HSE06 predicts that the (110) surface of tetragonal Pt2YMg (P4/mmm) (9.8-Å-thick slab) has an electronic density of states near the Fermi level (within about 0.2 eV) of 0.298 states/eV per atom. PBEsol gives the (010) surface of orthorhombic Al3PtRhRu (Amm2) (4.2-Å-thick slab) an electronic density of states near the Fermi level (within about 0.2 eV) of 0.629 states/eV per atom. PBEsol gives tetragonal Ni2PtCoFe2 (P4mm) an electronic density of states near the Fermi level (within about 0.2 eV) of 0.972 states/eV per atom, a spin polarisation in the vicinity of the Fermi level of -59.02 %, an arithmetic mean of the Voigt and Reuss shear moduli of 91.39 GPa, an E_Hill of 241.6 GPa, a C11 of 401.8 GPa and a C12 of 111.6 GPa. PBEsol predicts that a (100)-oriented slab of Ga4Ti2La (roughly 14 angstroms thick, using the ordered phase's crystallographic axes, outermost gallium atoms replaced by zinc) has an electronic density of states near the Fermi level (within about 0.2 eV) of 1.171 states/eV per atom. HSE06 gives the (010) surface of monoclinic Ni4Co2La3 (C2/m) (4.0-Å-thick slab) an electronic density of states near the Fermi level (within about 0.2 eV) of 0.405 states/eV per atom, a spin polarisation in the vicinity of the Fermi level of 8.78 % and a largest local magnetic moment (spin contribution) of 1.930 μ_B. HSE06 gives a (001) film of Y5InTe4 (about 9 Å thick (on the ordered crystal's own axes), with Al for the outermost In) an electronic density of states near the Fermi level (within about 0.2 eV) of 0.314 states/eV per atom. MGGAC predicts that the (11-20) surface of trigonal In3AgLa2 (P3m1) (9.8-Å-thick slab) has an electronic density of states near the Fermi level (within about 0.2 eV) of 0.691 states/eV per atom. PBEsol gives tetragonal NbTi4CN4 (I4/mmm) an electronic density of states near the Fermi level (within about 0.2 eV) of 0.401 states/eV per atom, an arithmetic mean of the Voigt and Reuss shear moduli of 202.9 GPa, an E_Hill of 497.4 GPa, a C11 of 556.0 GPa, a C12 of 215.7 GPa and a C13 of 130.6 GPa. r²SCAN+SOC gives tetragonal In7Pd2Sc (I4/mmm) an electronic density of states near the Fermi level (within about 0.2 eV) of 0.298 states/eV per atom. HSE06 gives a (100)-oriented slab of InCo2Hf2 (roughly 7 angstroms thick, using the ordered phase's crystallographic axes, outermost cobalt atoms replaced by iridium) an electronic density of states near the Fermi level (within about 0.2 eV) of 0.523 states/eV per atom. HSE06 predicts that tetragonal AlInMg (P4/nmm) has an electronic density of states near the Fermi level (within about 0.2 eV) of 0.448 states/eV per atom. r²SCAN+SOC predicts that tetragonal InMgCa (P4/nmm) (remark: doubtful) has an electronic density of states near the Fermi level (within about 0.2 eV) of 0.394 states/eV per atom. PBEsol gives the (100) surface of monoclinic Al8Mo2W (C2/m) (9.0-Å-thick slab) an electronic density of states near the Fermi level (within about 0.2 eV) of 0.620 states/eV per atom. PBEsol gives a (110)-oriented slab of GaZnSc2 (film thickness ~9 Å) an electronic density of states near the Fermi level (within about 0.2 eV) of 0.914 states/eV per atom. v2-sregTM gives tetragonal Fe5Cr2 (I4/mmm) an electronic density of states near the Fermi level (within about 0.2 eV) of 0.776 states/eV per atom, a spin polarisation in the vicinity of the Fermi level of 29.52 % and a largest local magnetic moment (spin contribution) of 2.413 μ_B. r²SCAN+SOC gives the (100) surface of tetragonal MoZrN (P4/nmm) (6.4-Å-thick slab) an electronic density of states near the Fermi level (within about 0.2 eV) of 0.816 states/eV per atom.